First-principles data

ZrO$_2$:Co (Pca2₁, 9.38% cation-site substitution, 4.69% of O sites vacant for charge balance), fully relaxed Zr$_{29}$Co$_3$O$_{61}$ supercell, one special quasi-random structure
functional: HSE06
remark: not checked against measurements
theoretical bandgap (counting any defect levels): 4.3 eV

pristine p(2×2)-reconstructed Si(100) with buckled dimers, C atom (in C4H10N; bonded to 3 H and C; one of 2 alike) of reacted SiH3(NEt2) (split into SiH3 (on Si) and C4H10N (on Si)), coverage = 0.85/nm2
functional: r²SCAN ΔSCF on r²SCAN+rVV10 geometries
remark: its lab check passed, but had no case like this; other products may be lower
E$_B$(C 1s) (adsorbate-free surface E$_{vac}$ = 0, calibrated to one experimental line): 289.62 eV

β-Si$_3$N$_4$(0001) terminated with 6.0 NH$_2$/nm² and 6.0 NH/nm², etch step (*N)2SiF2 + NH3(g) → (*N)SiF2(NH2) + *NH (NH3 breaking the Si-N back bond; once the site has reacted with 1 HF; the site also has a dative bond to *NH2), 1.50 nm² surface cell
functional: r²SCAN+rVV10
ΔE$_{ZPE}$ for the barrier measured from the adsorbed state: 0.02 eV
zero-point correction to the apparent activation barrier, measured from the separated reactants: 0.08 eV
zero-point energy correction to the pre-reaction adsorption energy: 0.07 eV

low-cristobalite SiO$_2$ (101) facet terminated by single silanols at 4.9/nm², N atom (in C4H11NSi; bonded to 2 C and Si; accepting an H bond from O) of the adsorbed product of the step O-SiH2(NEt2)* + H → O-SiH(NEt2)* + H2 (earlier: SiH2(NEt2)2 binds at O-H and loses NEt2 as HNEt2), coverage = 0.61/nm2
functional: r²SCAN ΔSCF on r²SCAN+rVV10 geometries
remark: not checked against measurements; the product may have lower forms
core-level N 1s binding-energy shift (relative to N bonded to 2 C and Si in gaseous SiH2(NEt2)2): 0.81 eV
initial-state part of the N 1s shift (relative to N bonded to 2 C and Si in gaseous SiH2(NEt2)2): 1.60 eV
final-state (screening) part of the N 1s shift (relative to N bonded to 2 C and Si in gaseous SiH2(NEt2)2): -0.79 eV

process e⁻ + Si(CF$_3$)$_4$ → Si(CF$_3$)$_3$⁻ + CF$_3$ (DEA, gas phase)
functional: r²SCAN-D4//ωB97X-D3(BJ)
remark: not checked against measurements
reaction threshold energy from thermochemistry at 0 K: -0.12 eV

ZrO$_2$ (polar orthorhombic, No. 29) doped with Gd and Nb on 12.5% and 12.5% of the cation sites respectively, unstressed, one Zr$_{24}$Gd$_4$Nb$_4$O$_{64}$ special quasi-random structure, single-domain, long axis labelled 1, positive 3 along the polarization relative to the fluorite parent phase
functional: r2SCAN
remark: not checked against measurements; uncertain, as one strain is very soft
33 component of the piezoelectric strain tensor d: -5.0 pm/V
31 component of the piezoelectric strain tensor d: -13.8 pm/V
32 component of the piezoelectric strain tensor d: -4.0 pm/V
15 component of the piezoelectric strain tensor d: -7.4 pm/V
24 component of the piezoelectric strain tensor d: 11.7 pm/V

bixbyite In$_2$O$_3$, Ca atom occupying an In lattice site, charge 0, spin 1/2, on the In site with 6 O at a mean 2.18 Å, about C1 symmetry, nucleus: O with 4 In at 2.12 to 2.25 Å, 2.71 Å from the atom with the most spin
functional: PBEsol on HSE06 geometries
remark: a lower, rearranged state exists
isotropic ¹⁷O HFCC: -4.00 MHz
anisotropic ¹⁷O hyperfine coupling constant b (A∥ = a + 2b): -17.8 MHz
¹⁷O quadrupole coupling constant: -2.42 MHz
spin density integrated over the atom's Voronoi cell: 0.111 electrons

fluorite CaF$_2$, interstitial Ti atom
functional: r2SCAN
remark: the guest may have taken a host atom's site
titanium Bader net charge at a total defect charge of +4: 2.56 e
titanium Bader net charge at a total defect charge of +3: 2.19 e

CF$_3$ on O-precovered Ru(0001) (quarter monolayer, hcp hollows, 2×2 periodicity), adsorbed without dissociation, 0.99/nm²
functional: rev-vdW-DF2
length of the shortest adsorbate-to-surface C-Ru bond: 2.14 angstrom

bare Cu(111) versus methylated amorphous SiO2 (a model of SiOCH), with 2.8 Si-CH3 and 1.4 OH per nm², initial uptake of RuO4 after the inhibitor 1,2,4-triazole (100 Pa; a layer with a one-molecule gap in each cell wherever it stays), precursor at 10 Pa
functional: transition-state theory on optB88-vdW//r²SCAN+rVV10 (no better than guessing on published processes)
remark: r2SCAN+rVV10 missed its lab check on sticking probabilities; first steps on ideal surfaces, not a film's selectivity; one patch of a glass that a learned potential made; the slab may have a lower form; this approach missed its lab check on selectivity; uptake on Cu(111) may be too high; uptake on SiOCH may be too low
base-10 logarithm of the uptake rate on Cu(111) relative to SiOCH at 150 °C: 12.0
base-10 logarithm of the uptake rate on Cu(111) relative to SiOCH at 250 °C: 10.5
base-10 logarithm of the uptake rate on Cu(111) relative to SiOCH at 350 °C: 9.5

Si$_3$N$_4$ with an overlayer of SiO$_2$, N atom (bonded to 4 Si at 1.82 to 1.89 Å; 4.4 Å from the defect's centre; 1.7 Å into the amorphous Si3N4 from the interface) at an O vacancy (charge +2; 1.4 Å into the amorphous SiO2 from the interface) in a stack
functional: r²SCAN ΔSCF on HSE06 geometries
remark: atoms' shifts narrowly missed their lab check; one small model of the interface
N 1s binding energy shift relative to the average inside the defect-free amorphous Si$_3$N$_4$: 2.47 eV

ordered Hf$_{0.5}$Zr$_{0.5}$O$_2$ (P2$_1$, no. 4), Si atom occupying a Zr lattice site, ordered alloy
functional: DD-RSH-CAM
remark: this charge state isn't settled
shortest Si–O bond length, q = +2: 1.66 angstrom
off-centre displacement of the Si atom at charge +2: 0.23 angstrom
shortest Si–O bond length, q = 0: 1.71 angstrom
off-centre displacement of the Si atom at charge 0: 0.26 angstrom
shortest Si–O bond length, q = -1: 1.65 angstrom
off-centre displacement of the Si atom at charge -1: 0.67 angstrom

Pt(MeCp)(CH3)2 adsorbed on Si-terminated PtSi(011) (axes b < a < c)
functional: rev-vdW-DF2
q$_{ads}$ (Bader): -1.11 e
adsorption-induced work function shift Δφ for a surface area of 1.58 nm² per adsorbate: -0.58 eV
highest adsorbate normal-mode frequency (harmonic approximation): 3081 cm^-1

isolated neutral O–Pt atom pair, zero of energy at infinitely separated atoms, lowest electronic state obtained
functional: scalar-relativistic ωB97M-V
remark: not checked against measurements; lacks spin-orbit coupling, which matters here
pair potential V(r) at r = 1.4 Å: 0.301 eV
pair potential V(r) at r = 1.5 Å: -2.330 eV

amorphous Pd80Si20, without spin, neighbours within 0.45 Å of the summed covalent radii
functional: r2SCAN
remark: a learned potential made the glass
⟨d(Pd–Pd)⟩: 2.86 angstrom
mean Pd-Si bond length: 2.48 angstrom

amorphous InGaZnO4 with 6.9 OH per nm², reaction O-H* + O-AlMeCl* → (O)2AlCl* + CH4 (later ligand exchange; following O-H* + AlMe2Cl → O-AlMeCl* + CH4; the grafted Al is bonded to one O and one OH of the surface), 1.16 nm² cell
functional: r²SCAN+rVV10
remark: this method missed its lab check on barriers; one patch of a glass that a learned potential made
ΔE‡: 1.30 eV
energy barrier of the reverse surface reaction, from adsorbed products: 0.92 eV